{"formula": "hydroxylated wurtzite ZnO(0001), with 5.6 bridging OH per nm²", "case": "surface Zn atom (bonded to 4 O, and to O of the adsorbate; 1.1 Å below the adsorbate-free surface's top heavy atom; one of 4 alike) beside reacted HCOOH (split into OH (on Zn) and CHO (on O and Zn)), coverage 0.92 per nm²", "xc": "r²SCAN ΔSCF on r²SCAN+rVV10 geometries", "remark": "the slab has an unscreened polarization field; the slab's own field lowers the top's lines by roughly 0.2 eV against the substrate's; its calibration, in a metal, may not carry over; other products may be lower", "EB(Zn 2p3/2) (adsorbate-free surface E_vac = 0, calibrated to one experimental line) [eV]": 1024.20}